Compound & Symmetry & Functional & Maximum atomic magnetic moment μ_max [μB] & Magnetization [T] & Absolute spin polarisation at the Fermi level [%] \\
\hline
intermetallic VCo₂Cu & Fm3̄m & r²SCAN & 1.54 & 0.00 & 0.00 \\